Computed values

[r²SCAN] Cl6CsMoNa (P312, no. 149), (0001) in-plane biaxial strain of +2.4%: maximum spin magnetic moment on a single atom = 1.522 μB, strain energy per atom = 2.242 meV per atom, average in-plane normal stress (+ tensile, − compressive) = 0.425 GPa
[vdW-DF-C09] Mn3Te4 (R-3m): maximum spin magnetic moment on a single atom = 4.372 μB
[HISS] CoGa2Se4 (I-42m): maximum spin magnetic moment on a single atom = 2.642 μB
[PBEsol] AgTbTe2 (P-42_1m, no. 113), under an applied pressure of 1.5 GPa: maximum spin magnetic moment on a single atom = 5.802 μB
[PBEsol+SOC] BaFeO6Te (P312, no. 149): maximum spin magnetic moment on a single atom = 1.762 μB, maximum absolute local orbital moment = 0.003 μB
[r²SCAN] F6MnTi (Fm-3m, no. 225), uniaxial strain ε = -1% along [111]: maximum spin magnetic moment on a single atom = 4.402 μB, strain energy per atom = 0.200 meV per atom, uniaxial stress (tension positive) = -0.408 GPa
[PBEsol+SOC] CuO3Si (Pmma, no. 51), uniaxial strain ε = +1.5% along [010] (remark: not the ground state): maximum spin magnetic moment on a single atom = 0.636 μB, maximum absolute local orbital moment = 0.066 μB
[HSE06] Mn3HgTe4 (P1): maximum spin magnetic moment on a single atom = 4.482 μB
[HSE03] 2H-VTe2 (P63/mmc): maximum spin magnetic moment on a single atom = 1.468 μB
[r²SCAN] ordered CuSn0.5Si0.5O3 (Pmm2, no. 25), [100], [010] shear strain component = +2.25% (remark: not the ground state; doubtful: it relaxed to a cell whose proportions differ from the given one's by over 8%): maximum spin magnetic moment on a single atom = 0.705 μB, strain energy per atom = 0.414 meV per atom, τ = 0.487 GPa
[r²SCAN] F6NiSc (R-3, no. 148), under an applied pressure of 6 GPa: maximum spin magnetic moment on a single atom = 2.246 μB
[HSE06] CeNaS2 (R-3m, no. 166): maximum spin magnetic moment on a single atom = 0.984 μB
[r²SCAN] F6MoNaTl2 (Fm-3m, no. 225), (111) in-plane biaxial strain of +2%: maximum spin magnetic moment on a single atom = 1.971 μB, strain energy per atom = 2.582 meV per atom, average in-plane normal stress (+ tensile, − compressive) = 1.277 GPa
[r²SCAN] Eu2FeH6 (Fm-3m, no. 225), (001) in-plane biaxial strain of +1%: maximum spin magnetic moment on a single atom = 6.804 μB, strain energy per atom = 0.878 meV per atom, average in-plane normal stress (+ tensile, − compressive) = 1.301 GPa
[HSE06] GaRhTiV (F-43m, no. 216): maximum spin magnetic moment on a single atom = 2.532 μB
[HSE06] CsF6Os (R-3m, no. 166), [1-100], [11-20] shear strain component = +1.2%: maximum spin magnetic moment on a single atom = 1.727 μB, strain energy per atom = 0.056 meV per atom, τ = 0.079 GPa
[optB86b-vdW+U] GdO2Sc (R-3m, no. 166): maximum spin magnetic moment on a single atom = 6.846 μB
[HISS] Mo2S5SeV (P3m1, no. 156): maximum spin magnetic moment on a single atom = 1.153 μB
[HSE06] ordered RbVBr2.5Cl0.5 (Amm2, no. 38) (remark: not the ground state): maximum spin magnetic moment on a single atom = 2.508 μB
[r²SCAN+D4] Cl3Cu (C2/m, no. 12), -3.6% [001] uniaxial strain, lateral dimensions fixed: maximum spin magnetic moment on a single atom = 0.779 μB, strain energy per atom = 2.574 meV per atom, uniaxial stress (tension positive) = -1.158 GPa
[HISS] BaNNd3 (Pm-3m, no. 221): maximum spin magnetic moment on a single atom = 3.105 μB
[rVV10] CrTe2 (Cmcm, no. 63): maximum spin magnetic moment on a single atom = 2.241 μB
[r²SCAN+SOC] Cu3O4U (I4/mmm, no. 139): maximum spin magnetic moment on a single atom = 1.202 μB, maximum absolute local orbital moment = 0.660 μB
[HSEsol] S8TaV2W (Pmm2, no. 25): maximum spin magnetic moment on a single atom = 1.412 μB